DFT results

Formula; Space group; Method; Result
hexagonal GaGe5Mn6Zr; P-6m2, no. 187; BEEF-vdW; "mean density of states in a window of roughly ±0.4 eV centred on E_F 0.574 states/eV per atom; spin polarization ratio near the Fermi energy 16.41 %; highest spin moment of any atom 2.129 μ_B"
Ta2WTe3S3; Cm; DFT-LDA; mean density of states in a window of roughly ±0.4 eV centred on E_F 0.307 states/eV per atom